DFT results

r²SCAN+rVV10 gives (tert-butylimido)tris(dimethylamido)tantalum adsorbed on methylated amorphous SiO2 as a model for SiOCH, with 2.8 Si–CH3 nm⁻² and 1.4 OH nm⁻² (surface cell area 1.45 nm²) (remark: one patch of a glass that a learned potential made; the slab may have a lower form) a change in the cell's dipole moment on adsorption (positive if its positive end points outward) of 0.35 e Å, a zero-point correction to the adsorption energy of 0.14 eV and a harmonic entropy of adsorption (250 °C, 1 bar) of -271 J/(mol K).
r²SCAN+rVV10 predicts that (ethylcyclopentadienyl)(pyrrolyl)ruthenium adsorbed on TiN(111) ending in a complete oxygen layer at the would-be nitrogen sites, with every third O atom bonded to H (surface cell area 0.93 nm²) has a change in the cell's dipole moment on adsorption (positive if its positive end points outward) of 0.49 e Å, a change in work function on adsorption of -0.95 eV, a zero-point correction to the adsorption energy of 0.01 eV and a harmonic entropy of adsorption (250 °C, 1 bar) of -205 J/(mol K).
r²SCAN+rVV10 predicts that tricarbonyl(trimethylenemethane)ruthenium adsorbed on β-Si3N4(0001) with 6.0 OH/nm² and 6.0 NH/nm² (surface cell area 1.50 nm²) (remark: the slab has a lower form) has a change in the cell's dipole moment on adsorption (positive if its positive end points outward) of 0.48 e Å, a zero-point correction to the adsorption energy of 0.02 eV and a harmonic entropy of adsorption (250 °C, 1 bar) of -179 J/(mol K).
r²SCAN+rVV10 predicts that diethyl sulfide adsorbed on a-HfO2 with a surface OH coverage of 6.7 per nm² (surface cell area 1.19 nm²) (remark: one patch of a glass that a learned potential made) has a change in the cell's dipole moment on adsorption (positive if its positive end points outward) of 0.19 e Å, a zero-point correction to the adsorption energy of 0.03 eV and a harmonic entropy of adsorption (250 °C, 1 bar) of -167 J/(mol K).